Simulation summary

According to HSE06, Sr2AgO2I [R-3m] has a calculated band-gap energy of 3.8 eV.
At the GW (G0W0 from PBE) level, MgY [Pm-3m] (lattice fixed to that of MgLa) shows a calculated band-gap energy of 0.0 eV.
According to MS2, Ag3SeH [Pm-3m] has a calculated band-gap energy of 0.0 eV.
At the HISS level, Sc2IrCu [Fm-3m] shows a calculated band-gap energy of 0.0 eV.
At the r²SCAN+rVV10 level, Sr2Ca2Sb2S [I4/mmm] shows a calculated band-gap energy of 1.1 eV.
At the vdW-DF-cx level, C4H4N8 [P21/c] (at 0.5 gigapascals) shows a calculated band-gap energy of 2.4 eV.
According to PBEsol, Hg2Zn3Te5 [I-4m2] (-1.5% biaxial strain in the (001) plane) has a calculated band-gap energy of 0.2 eV.
At the HSE06 level, AgNi2VS4 [P-42m] (remark: doubtful) shows a calculated band-gap energy of 1.2 eV.
According to HSEsol, orthorhombic WSnO4 (shear strain of +3% between the [001] and [100] directions) has a calculated band-gap energy of 2.2 eV. Measurements on unstrained WSnO4 (α (orthorhombic), Pnna) find a band gap of 1.7 eV (indirect, approximate).
According to AM05, Rb4ZnCdGeSn [Cm] has a calculated band-gap energy of 0.3 eV.
According to DSH, Li6UO6 [R-3m] (+1% biaxial strain in the (0001) plane) has a calculated band-gap energy of 6.5 eV.
At the PBEsol level, Pd2Ge2TeSe [P21] shows a calculated band-gap energy of 0.0 eV.